| compound | symmetry | theory | remark | result |
|---|---|---|---|---|
| Sc2InN3 | I4/mmm, tetragonal | LDA | without LO-TO splitting | top optical phonon 589 cm-1 |
| CdAlS2F | P4/mmm | PBEsol | - | density 4.597 g/cm³; mean distance to the nearest neighbour 2.261 Å; lattice constant a 4.713 Å; lattice constant c 3.618 Å; mean distance from the Cd site to its 22 nearest neighbours 3.394 Å |